USSe (Pnma) by rVV10 => DOS within ~0.4 eV of EF 1.404 states/eV per atom, spin polarisation near the Fermi level 97.04 %, largest atomic spin magnetic moment 1.918 μB
RbFeO6I (P312), at 10 GPa by PBEsol+U+SOC => largest atomic spin magnetic moment 2.027 μB, maximum absolute site-resolved orbital moment m_orb 0.005 μB